Hf10Ga6C (P-31m) | MS-B86bl | density of electronic states g(E) within roughly 0.4 eV on either side of the Fermi level: 0.665 states/eV per atom
TaSi4C5 (P3m1) | HSE | density of electronic states g(E) within roughly 0.4 eV on either side of the Fermi level: 0.153 states/eV per atom
ordered PbCdS1.5Te0.5(010) surface (Cm), 10.2 Å slab | GGA-PBEsol (remark: doubtful: the cells may differ in a second way, such as a distortion that only some of them made, so their differences needn't come from the stated change) | calculated minimum direct energy gap: 1.057 eV
IrTiP (P31m), C_P defect (9-fold site), substitution level 1/9 | DFT-LDA (remark: doubtful: it includes the strain energy of another functional's geometry) | substitution energy E_sub: 3.35 eV
ordered CdSe0.25S0.25Te0.5 (I-4) | GGA-PBEsol | longitudinal sound speed in the polycrystalline material: 3.494 km/s | transverse sound velocity vt of the polycrystalline aggregate: 1.638 km/s | θD from elastic constants: 176.5 K
Ti2TaGe6 (C222) | GGA-PBEsol | θD from elastic constants: 467.0 K
FeSc2C2(010) surface (C2/m), 9.2 Å slab | r²SCAN+rVV10 | density of electronic states g(E) within roughly 0.2 eV on either side of the Fermi level: 0.451 states/eV per atom | spin polarisation near the Fermi level: 3.37 % | largest atomic spin magnetic moment: 1.958 μ_B
cubic BiRb3(110) surface, 15.8 Å slab | GGA-PBEsol | E_surf: 0.22 J/m2
In4P3As (P3m1), (11-20) surface, 6.3 Å film | HISS | calculated minimum direct energy gap: 2.105 eV
RhZrMg (Pnma) | PET-MAD-S 1.6 (machine-learned potential) | atomic volume: 18.0 Å³/atom
Ga3AlIn2P4As2 (C2) | GFN1-xTB (tight binding) | Hill shear modulus: 30.33 GPa | VRH Young's modulus: 79.25 GPa | maximum zone-centre vibrational frequency of the computational cell: 375.8 cm⁻¹ | enthalpy of mixing ΔH_mix from the Imm2 end members InAl2P2As and InGa2P2As: -21.91 meV atom⁻¹ | ν_VRH: 0.306 | empirical Vickers hardness estimate: 4.580 GPa
TiCu6Al6 (C2/m), Ge substituting for Al (site 2 of 3), 1 in 12 | HSE (remark: doubtful: it includes the strain energy of another functional's geometry) | substitution energy E_sub: 0.60 eV
GaPtCa(11-20) surface (P-6m2), 10.7 Å slab | HISS (remark: doubtful: it includes the strain energy of another functional's geometry) | E_surf: 1.07 J/m2
Sc2SrTe4 (P2_1/m), V_Sr (q = 0) defect, 28 atoms per supercell, pure elements as reference | DFT-LDA (remark: doubtful: it includes the strain energy of another functional's geometry) | defect formation energy: 5.13 eV
HfGaCr3Se8 (R3m) | GGA-PBEsol (remark: doubtful: the moment doesn't fit the electron count, so bands are partly filled on this k-mesh) | density of electronic states g(E) within roughly 0.4 eV on either side of the Fermi level: 0.267 states/eV per atom | spin polarisation near the Fermi level: 80.14 % | largest atomic spin magnetic moment: 2.801 μ_B
Pb4MgSe5 (C2/m), Li_Pb defect (site 1 of 2), substitution level 1/12 | GGA-PBEsol (remark: doubtful) | substitution energy E_sub: -0.55 eV